First-principles data

Ti8C5 (space group R-3m), +1% biaxial strain in the (0001) plane | GGA-PBE | DOS near EF (about ±0.4 eV) 0.495 states/eV per atom
GePdO2 (space group Imma) | AM05 | DOS near EF (about ±0.4 eV) 0.186 states/eV per atom
orthorhombic SnMnCaO4 (space group Imma), uniaxial [100] strain of +2% | LDA (remark: doubtful) | DOS near EF (about ±0.4 eV) 0.157 states/eV per atom | electron spin polarization in an energy window around EF 57.87 %
trigonal VTiHfN3 (space group P-3m1), cell parameters taken from HfTiNbN3 | r²SCAN | DOS near EF (about ±0.4 eV) 0.566 states/eV per atom
CaZrRh2In10 (space group Pmmm) | r²SCAN | DOS near EF (about ±0.4 eV) 0.373 states/eV per atom
Fe9PtNi2 (space group P4/mmm), at 5 GPa | GGA-PBE | DOS near EF (about ±0.4 eV) 0.992 states/eV per atom | electron spin polarization in an energy window around EF -41.88 % | maximum site-projected spin moment 2.671 μ_B
cubic NbHf3O8 (space group Pm-3m), -3% equibiaxial strain in (001) | r²SCAN (remark: doubtful: the average over energy may be far from the value at the Fermi level itself, and can even change the other way) | DOS near EF (about ±0.4 eV) 0.317 states/eV per atom
cubic nonacobalt octasulfide (space group Fm-3m), uniaxial [001] strain of -3% | LDA | DOS near EF (about ±0.4 eV) 0.378 states/eV per atom | strain energy 9.236 meV per atom | applied uniaxial stress (σ > 0 for tension) -7.846 GPa
monoclinic Ge4Si5C5 (space group Cm), uniaxial [100] strain of -3.6% | GGA-PBEsol | DOS near EF (about ±0.4 eV) 0.101 states/eV per atom
monoclinic PbSi2Ge3 (space group Cm), +1.5% equibiaxial strain in (100) | GGA-PBEsol | DOS near EF (about ±0.4 eV) 0.133 states/eV per atom | strain energy 3.411 meV per atom | mean in-plane stress σ∥ (positive = tensile) 1.478 GPa
rhombohedral Ti7C3N4 (space group R3m), (11-20)-plane biaxial strain: +1.5%, cell clamped out of plane | GGA-PBEsol | DOS near EF (about ±0.4 eV) 0.325 states/eV per atom | strain energy 8.988 meV per atom | mean in-plane stress σ∥ (positive = tensile) 9.744 GPa
Mn2Mo (space group P63/mmc) | RPBE | DOS near EF (about ±0.4 eV) 1.246 states/eV per atom